Simulation summary

hydroxylated (101) face of α-cristobalite SiO2 with 4.9 OH nm⁻² present as single silanols, band of the torsion of OH bonded to Si (mixed with the motion of the slab's own bonds; the highest in wavenumber of 3 such; one mode per cell) at the reacting site after the step Si-O-H* + HfCl4 → Si-O-HfCl3* + HCl (earlier: SiCl4 binds at O-H and loses Cl as HCl, then H2O replaces the grafted group's Cl with OH, releasing HCl (three times)), 1.6 nm² cell
functional: r2SCAN+rVV10
remark: the product may have lower forms; less sure, as it couples to atoms that were held
contribution of the assigned motion to the band: 64 %

H-terminated Si(100)-(2×1) (one H per dimer atom), band of the antisymmetric Mo-Cl stretch of Cl bonded to Mo (mixed with the motion of the slab's own bonds; 2 modes per cell) at the reacting site after the step Si-H* + MoOCl4 → Si-MoOCl3* + HCl, 1.2 nm² cell
functional: r2SCAN+rVV10
remark: the product may have lower forms; less sure, as it couples to atoms that were held
contribution of the assigned motion to the band: 52 %

amorphous InGaZnO4 surface with 6.9 OH groups per nm², band of the torsion of CH3 bonded to C (mixed with the skeletal bend at N bonded to two C and Si; one mode per cell) at the reacting site before the step O-SiH2(NEt2)* + H2O → O-SiH2(OH)* + HNEt2 (earlier: SiH2(NEt2)2 binds at O-H and loses NEt2 as HNEt2), 1.2 nm² cell
functional: r2SCAN+rVV10
remark: one small patch, and a learned potential made the glass
contribution of the assigned motion to the band: 37 %